Relaxed structures from a DFT study of interstitial O near the interface of Hf0.5Zr0.5O2/SiO2 on Si(001)

They can include metastable forms and reference structures, such as a clean host or a free molecule. Learned potentials proposed many of the starting structures, and made any amorphous part.

A periodic cell (H4Hf17O131Si122Zr16, charge -1, net moment 1 μB), relaxed in HSE06:
290
Lattice="10.8885 0 0 0 10.8885 0 1.0861 -0.355 38.0228" pbc="T T T"
O 2.853 2.715 0.19
O 8.315 8.109 0.239
Si 4.03 3.839 0.303
Si 9.462 9.258 0.268
Si 1.592 1.716 0.435
Si 2.004 7.043 0.379
Si 4.103 9.385 0.441
Si 7.199 6.965 0.507
Si 7.503 1.788 0.585
Si 9.172 3.563 0.633
Si 0.239 8.136 1.548
Si 2.823 0.043 1.636
Si 8.48 0.007 1.72
Si 5.669 2.77 1.671
Si 3.021 5.453 1.725
Si 8.3 5.375 1.812
Si 5.629 8.183 1.756
Si 0.096 2.748 1.867
Si 4.266 1.369 2.991
Si 9.78 6.785 3.002
Si 1.521 9.518 3.007
Si 1.554 4.148 3.075
Si 4.334 6.791 3.135
Si 7.03 9.563 3.054
Si 9.775 1.28 3.202
Si 6.918 4.095 3.17
Si 5.623 0.014 4.389
Si 2.919 2.729 4.381
Si 8.34 2.694 4.443
Si 0.205 5.477 4.442
Si 2.903 8.177 4.39
Si 8.397 8.154 4.372
Si 5.633 5.455 4.542
Si 0.247 10.822 4.5
Si 1.596 1.361 5.789
Si 6.97 1.352 5.784
Si 4.239 4.069 5.806
Si 9.723 4.079 5.774
Si 1.557 6.833 5.783
Si 7.049 6.825 5.806
Si 4.276 9.531 5.764
Si 9.724 9.484 5.8
Si 8.35 -0.015 7.112
Si 5.623 2.717 7.139
Si 11.089 2.715 7.129
Si 2.895 5.459 7.134
Si 5.65 8.178 7.135
Si 2.94 0.005 7.158
Si 8.381 5.436 7.162
Si 11.082 8.144 7.164
Si 9.703 1.348 8.472
Si 4.299 1.367 8.524
Si 1.545 4.103 8.488
Si 6.986 4.069 8.495
Si 4.281 6.795 8.486
Si 9.731 6.793 8.536
Si 1.558 9.516 8.496
Si 7.014 9.535 8.5
Si 11.04 -0.035 9.821
Si 8.334 2.692 9.847
Si 2.934 2.772 9.832
Si 2.938 8.165 9.849
Si 5.679 0.011 9.864
Si 5.632 5.432 9.853
Si 11.081 5.426 9.883
Si 8.352 8.164 9.871
Si 1.538 1.367 11.068
Si 9.665 4.069 11.195
Si 1.569 6.807 11.209
Si 6.97 6.804 11.211
Si 4.341 9.518 11.19
Si 7.014 1.343 11.282
Si 4.296 4.094 11.261
Si 9.69 9.524 11.259
Si 2.947 0.066 12.382
Si 11.035 2.636 12.434
Si 5.657 2.718 12.638
Si 8.314 5.45 12.564
Si 2.949 5.505 12.596
Si 5.668 8.168 12.625
Si 11.092 8.159 12.567
Si 8.314 -0.058 12.692
Si 1.514 4.025 13.695
Si 1.649 9.594 13.732
Si 4.265 1.288 13.899
Si 9.754 1.308 13.935
Si 9.712 6.801 13.916
Si 6.977 4.116 14.01
Si 4.239 6.91 14.038
Si 6.996 9.456 14.152
Si 2.618 2.496 15.036
Si 10.908 5.159 15.046
Si 0.541 0.169 15.154
Si 8.669 2.953 15.181
Si 3.268 8.769 15.202
Si 5.085 10.387 15.213
Si 5.823 5.755 15.317
Si 8.237 7.819 15.473
O 1.552 1.379 15.561
O 9.797 4.071 15.611
O 7.047 6.746 15.738
H 0.796 5.785 16.134
O 3.076 3.292 16.364
O 8.069 2.214 16.501
H 5.352 -0.062 16.61
O 11.204 10.24 16.555
O 5.073 5.421 16.712
O 2.497 8.664 16.67
O 8.909 8.053 16.954
Si 1.288 9.356 17.533
Si 2.602 3.36 17.915
O 6.523 3.686 17.92
Si 7.859 2.777 18.02
O 1.099 3.99 18.001
O 10.056 5.896 17.998
Si 5.294 4.721 18.157
Si 9.8 7.48 18.208
O 11.237 8.224 18.187
O 9.332 3.391 18.358
O 2.647 1.87 18.512
O 3.826 4.168 18.601
Si 10.537 4.463 18.619
O 1.956 10.25 18.697
O 7.427 1.582 18.995
O 5.764 5.7 19.329
Si 2.064 0.762 19.516
O 9.059 7.76 19.64
O 0.572 1.271 19.905
O 6.661 10.12 19.974
O 7.987 4.764 20.128
O 10.783 4.647 20.188
Si 7.526 0.589 20.259
O 9.123 0.287 20.407
O 2.954 0.618 20.847
Si 6.513 5.222 20.757
Si 10.375 1.051 21.057
Si 9.244 8.02 21.243
Hf 6.054 8.813 21.313
O 5.335 4.213 21.388
O 6.443 6.722 21.468
O 10.437 8.97 21.568
O 7.096 1.233 21.666
O 3.291 5.787 21.727
Zr 9.683 4.505 21.776
O 9.998 2.429 21.885
O 4.206 8.257 21.971
O 7.913 8.623 22.036
O 7.652 4.652 22.081
O 9.4 6.619 22.105
O 2.932 3.187 22.179
Si 3.983 4.403 22.209
O 1.607 7.73 22.184
O 11.012 0.305 22.35
Si 3.063 7.209 22.43
O 5.473 10.269 22.612
Hf 3.169 1.086 22.759
O 11.258 4.78 23.142
Zr 0.733 9.267 23.133
Zr 7.577 6.525 23.306
O 2.625 10.019 23.286
Hf 6.612 0.87 23.562
O 4.912 1.936 23.597
O 1.612 1.867 23.691
Hf 10.452 1.595 23.944
O 3.903 4.616 23.882
O 8.432 1.957 24.065
O 8.904 4.854 24.146
O 6.461 5.01 24.065
O 3.35 7.228 24.106
O 5.886 7.585 24.087
Zr 4.48 9.205 24.149
Hf 1.871 3.876 24.155
Zr 10.432 6.062 24.75
O 11.48 7.895 24.697
O 10.68 -0.192 24.789
O 8.701 7.423 24.812
O 6.249 10.175 24.941
O 3.718 0.353 25.139
Zr 7.543 3.616 25.122
Hf 5.036 5.967 25.096
O 11.041 3.079 25.282
O 1.403 5.522 25.435
O 6.576 1.699 25.571
Zr 4.539 2.236 25.745
O 2.709 3.052 25.905
O 5.58 4.03 26.119
Hf 2.139 7.357 26.057
O 3.705 8.791 26.068
O 6.665 6.337 26.462
O 3.727 6.073 26.599
O 8.649 9.778 26.557
O 9.84 6.061 26.662
Zr 6.87 -0.211 26.797
Hf 8.316 7.589 26.805
Hf 10.555 10.483 26.822
O 1.486 0.817 26.946
O 1.28 9.16 26.933
O 8 3.779 27.023
Zr 3.051 10.505 26.956
O 9.952 1.506 27.123
Hf 0.945 2.756 27.17
O 4.699 0.967 27.414
O 6.533 8.87 27.64
Zr 6.495 4.951 27.995
O 1.849 6.887 28.102
O 9.96 7.966 28.114
O 7.281 1.172 28.243
O 10.413 3.948 28.262
O 2.263 3.783 28.375
Hf 8.898 2.535 28.473
Zr 3.35 5.511 28.571
O 8.055 6.179 28.618
O 4.898 3.734 28.651
Hf 9.987 5.902 28.793
O 5.189 6.457 28.941
O 2.79 9.708 28.949
O 10.631 10.37 28.932
Zr 11.707 8.546 29.042
Zr 5.603 1.908 29.273
O 0.914 1.897 29.474
O 7.306 3.468 29.508
Hf 5.781 8.379 29.458
O 5.398 10.498 29.724
O 3.734 1.518 29.988
O 11.061 6.971 30.207
Hf 2.367 2.992 30.267
O 9.254 1.874 30.364
O 2.837 5.138 30.452
O 7.381 8.238 30.466
Hf 3.597 10.378 30.594
Zr 10.892 0.507 30.662
O 9.565 4.643 30.849
O 4.435 8.508 30.998
O 0.917 9.379 30.969
O 5.867 2.488 31.357
Zr 7.932 3.251 31.492
O 1.975 0.855 31.703
O 1.081 3.682 31.766
Si 7.725 8.436 32.025
O 3.539 3.417 32.124
Si 10.603 4.496 32.059
O 7.092 4.951 32.186
Hf 11.172 7.873 32.205
O 9.184 7.881 32.291
O 9.9 0.12 32.389
O 2.412 7.233 32.354
O 7.481 9.981 32.412
Zr 2.525 5.2 32.547
Si 4.839 2.617 32.607
O 11.246 5.824 32.7
O 7.839 1.733 32.756
O 3.241 9.86 32.805
O 6.533 7.619 32.862
Si 8.43 0.266 33.026
O 4.255 1.159 33.027
Hf 4.078 7.976 33.034
Si 2.759 0.489 33.09
O 4.759 5.981 33.054
O 9.811 3.604 33.197
Si 6.403 5.971 33.192
O 5.428 3.336 33.954
O 11.202 8.711 34.021
O 1.931 0.79 34.413
O 2.449 5.238 34.513
O 7.208 5.858 34.61
O 8.273 0.076 34.652
Si 10.009 3.446 34.843
O 3.44 7.651 34.913
O 11.528 2.891 35.212
O 8.822 2.51 35.377
O 9.645 4.911 35.414
O 9.282 7.463 35.358
Si 1.968 1.949 35.548
O 3.494 2.537 35.458
Si 5.118 2.801 35.47
Si 2.47 6.492 35.527
Si 10.773 8.145 35.45
O 6.217 1.59 35.616
Si 8.5 6.065 35.576
Si 7.827 1.256 35.654
O 11.854 7.012 35.847
O 5.439 3.793 36.73
O 10.804 9.224 36.703
O 1.881 1.249 37.012
O 2.894 5.912 36.992
O 7.868 6.008 37.074
O 8.149 0.797 37.163
H 10.743 3.631 37.329
H 5.837 9.603 37.255
O 4.101 7.903 38.001

A periodic cell (H4Hf17O131Si122Zr16, charge -2), relaxed in HSE06:
290
Lattice="10.8885 0 0 0 10.8885 0 1.0861 -0.355 38.0228" pbc="T T T"
O 3.001 8.292 0.004
O 2.84 2.74 0.232
Si 4.031 3.85 0.315
O 8.298 8.138 0.26
Si 9.464 9.267 0.261
Si 2.002 7.058 0.374
Si 1.59 1.727 0.462
Si 7.192 6.981 0.515
Si 4.091 9.412 0.478
Si 7.5 1.799 0.596
Si 9.163 3.585 0.661
Si 0.233 8.15 1.562
Si 8.483 0.023 1.737
Si 2.815 0.067 1.683
Si 5.665 2.785 1.695
Si 3.018 5.476 1.738
Si 8.287 5.399 1.842
Si 5.622 8.202 1.781
Si 0.087 2.767 1.894
Si 4.256 1.402 3.034
Si 9.766 6.817 3.035
Si 1.5 9.541 3.043
Si 1.543 4.181 3.102
Si 7.02 9.593 3.08
Si 9.756 1.31 3.237
Si 6.901 4.122 3.204
Si 4.315 6.821 3.165
Si 5.613 0.047 4.431
Si 2.904 2.768 4.424
Si 2.886 8.209 4.433
Si 8.383 8.19 4.412
Si 0.228 -0.033 4.541
Si 8.322 2.729 4.491
Si 0.193 5.512 4.481
Si 5.614 5.49 4.579
Si 1.574 1.403 5.836
Si 6.946 1.392 5.842
Si 9.705 4.125 5.827
Si 1.535 6.875 5.836
Si 4.255 9.572 5.813
Si 4.216 4.114 5.857
Si 7.026 6.867 5.851
Si 9.701 9.527 5.851
Si 8.329 0.03 7.175
Si 2.919 0.054 7.214
Si 5.595 2.765 7.202
Si 11.07 2.761 7.188
Si 2.873 5.503 7.194
Si 8.359 5.487 7.22
Si 5.631 8.224 7.192
Si 11.059 8.193 7.224
Si 9.676 1.404 8.539
Si 4.258 6.846 8.548
Si 4.259 1.427 8.597
Si 6.963 4.12 8.559
Si 1.518 4.155 8.561
Si 9.699 6.854 8.608
Si 1.527 9.577 8.56
Si 6.987 9.587 8.57
Si 11.012 0.032 9.903
Si 5.659 0.084 9.93
Si 2.89 2.826 9.931
Si 8.311 2.752 9.926
Si 5.611 5.486 9.923
Si 2.909 8.223 9.907
Si 11.042 5.477 9.957
Si 8.326 8.23 9.962
Si 1.465 1.448 11.19
Si 4.306 9.595 11.237
Si 9.629 4.128 11.296
Si 4.282 4.15 11.345
Si 1.531 6.871 11.268
Si 6.949 6.851 11.298
Si 6.989 1.413 11.373
Si 9.653 9.616 11.358
Si 2.916 0.138 12.446
Si 10.949 2.705 12.605
Si 2.909 5.563 12.647
Si 11.056 8.227 12.633
Si 8.282 5.495 12.684
Si 5.64 8.253 12.663
Si 8.289 0.052 12.828
Si 5.65 2.788 12.752
Si 1.487 4.105 13.794
Si 1.595 9.686 13.784
Si 4.234 1.349 13.974
Si 9.69 6.873 14.001
Si 4.194 7.007 14.04
Si 9.631 1.445 14.2
Si 6.953 4.177 14.183
Si 6.952 9.521 14.223
Si 2.601 2.564 15.124
Si 0.494 0.253 15.232
Si 10.934 5.287 15.167
Si 3.21 8.825 15.236
Si 5.75 5.872 15.345
Si 5.033 10.437 15.285
Si 8.2 7.89 15.55
O 1.532 1.441 15.632
Si 8.618 3.148 15.584
O 9.84 4.212 15.753
O 6.996 6.827 15.792
H 0.876 5.971 16.176
O 3.064 3.35 16.448
O 11.178 10.281 16.6
H 5.304 -0.017 16.682
O 4.915 5.596 16.694
O 2.428 8.646 16.681
O 8.879 8.12 17.021
O 8.136 2.757 17.076
O 5.707 3.338 17.648
Si 1.272 9.4 17.57
Si 2.549 3.465 17.988
O 1.085 4.119 18
O 10.068 5.951 17.969
Si 5.049 4.767 18.083
Si 7.073 2.781 18.343
Si 9.791 7.518 18.256
O 11.198 8.322 18.269
O 2.665 2 18.625
O 2.045 10.324 18.632
O 3.575 4.489 18.684
O 6.966 1.255 18.852
Si 10.83 4.827 18.912
O 5.877 5.616 19.156
Si 2.102 0.793 19.533
O 7.267 3.698 19.619
O 9.876 3.728 19.573
O 9.043 7.645 19.699
O 0.594 1.208 19.904
O 6.744 9.874 20.013
O 9.059 0.441 20.245
Si 7.421 0.46 20.194
O 11.289 5.569 20.268
Si 6.585 4.951 20.554
O 2.998 0.579 20.842
Si 10.327 1.085 20.999
O 6.365 6.554 21.316
Si 9.348 7.929 21.282
Hf 6.081 8.585 21.328
O 5.397 4.116 21.389
Zr 10.01 4.526 21.471
O 7.979 4.897 21.525
O 10.47 8.989 21.462
O 7.034 1.111 21.613
O 3.326 5.717 21.696
O 10.103 2.453 21.899
O 4.168 8.206 21.927
O 2.98 3.121 22.149
O 7.961 8.399 22.066
Si 4.032 4.339 22.174
O 9.652 6.612 22.244
O 1.596 7.678 22.182
O 10.884 0.266 22.306
Si 3.05 7.134 22.386
O 5.498 10.154 22.594
Hf 3.214 1.027 22.756
O 11.374 4.7 23.077
Zr 7.639 6.358 23.098
Zr 0.734 9.252 23.084
O 2.622 9.973 23.254
Hf 6.62 0.763 23.521
O 1.635 1.799 23.645
O 4.959 1.876 23.58
O 3.941 4.542 23.849
Hf 10.462 1.579 23.883
O 6.5 4.88 23.896
O 5.907 7.482 23.926
O 8.428 1.865 23.997
O 8.933 4.742 24.043
Hf 1.924 3.806 24.13
O 3.364 7.15 24.063
Zr 4.501 9.103 24.08
Zr 10.457 6.021 24.565
O 8.687 7.313 24.706
O 11.49 7.873 24.655
O 10.723 -0.222 24.751
O 6.243 10.079 24.928
Zr 7.592 3.547 25.026
Hf 5.102 5.888 24.999
O 3.725 0.325 25.099
O 11.08 3.023 25.258
O 1.411 5.477 25.361
O 6.612 1.61 25.551
Zr 4.588 2.176 25.721
O 2.752 2.991 25.897
O 5.64 3.984 26.029
Hf 2.155 7.288 25.983
O 3.724 8.73 26.01
O 6.694 6.285 26.376
O 3.775 6.005 26.524
O 9.88 6.024 26.542
O 8.676 9.711 26.48
Hf 8.365 7.517 26.668
Hf 10.584 10.415 26.762
Zr 6.903 10.621 26.751
O 1.512 0.758 26.936
O 1.322 9.109 26.893
Zr 3.083 10.444 26.895
O 8.026 3.713 26.96
O 9.978 1.44 27.098
Hf 0.976 2.694 27.127
O 4.726 0.902 27.388
O 6.543 8.832 27.613
Zr 6.537 4.897 27.907
O 1.867 6.812 28.045
O 10.023 7.933 28.007
O 7.303 1.115 28.221
O 10.438 3.9 28.216
Hf 8.916 2.488 28.418
O 2.282 3.736 28.353
Zr 3.386 5.458 28.498
O 8.114 6.115 28.529
O 4.937 3.672 28.561
Hf 10.05 5.881 28.652
O 5.224 6.409 28.89
O 2.834 9.645 28.91
O 10.661 10.317 28.901
Zr 0.859 8.508 28.988
Zr 5.628 1.852 29.234
Hf 5.803 8.334 29.415
O 0.94 1.857 29.471
O 7.325 3.424 29.468
O 5.416 10.463 29.718
O 3.755 1.481 29.967
O 11.064 6.945 30.15
Hf 2.395 2.959 30.244
O 9.266 1.817 30.32
O 2.889 5.102 30.414
O 7.398 8.208 30.443
Zr 10.906 0.466 30.62
Hf 3.608 10.336 30.561
O 9.581 4.562 30.868
O 0.967 9.342 30.933
O 4.46 8.469 30.977
O 5.889 2.453 31.34
Zr 7.956 3.218 31.438
O 2.003 0.822 31.698
O 1.122 3.656 31.754
Si 7.749 8.413 31.997
O 3.572 3.393 32.112
Si 10.635 4.452 32.06
O 7.121 4.91 32.186
Hf 11.194 7.84 32.153
O 2.44 7.209 32.328
O 9.21 7.861 32.263
O 9.931 0.085 32.373
O 7.51 9.956 32.408
Zr 2.558 5.177 32.505
Si 4.87 2.593 32.595
O 7.885 1.718 32.74
O 11.277 5.8 32.665
O 6.569 7.59 32.847
O 3.282 9.838 32.8
Si 8.465 0.246 33.01
O 4.282 1.146 33.045
O 4.791 5.957 33.042
Hf 4.11 7.953 32.998
Si 2.791 0.465 33.081
O 9.885 3.576 33.235
Si 6.435 5.942 33.178
O 5.448 3.316 33.953
O 11.22 8.672 33.993
O 1.967 0.772 34.414
O 2.476 5.226 34.491
O 8.304 0.069 34.646
O 7.235 5.836 34.608
Si 10.052 3.432 34.867
O 3.47 7.639 34.894
O 11.565 2.872 35.262
O 8.863 2.494 35.401
O 9.666 4.892 35.447
O 9.305 7.444 35.363
Si 10.799 8.123 35.429
O 3.526 2.51 35.486
Si 5.145 2.786 35.468
Si 2.5 6.482 35.501
O 6.252 1.583 35.623
Si 2.001 1.92 35.559
Si 8.52 6.048 35.579
Si 7.86 1.244 35.653
O 11.884 7 35.842
O 5.454 3.776 36.742
O 10.817 9.204 36.694
O 1.908 1.222 37.03
O 2.925 5.926 36.986
O 7.879 6.015 37.083
O 8.165 0.793 37.176
H 5.824 9.645 37.3
H 10.743 3.664 37.365
